- Al₃Nb₂Ti₃ [No. 193], (101̄0) biaxial strain, ε = -0.75%: DFT (PBEsol) calculated band gap 0.00 eV
- ScB₄N₅ [No. 160]: HSEsol calculated band gap 2.36 eV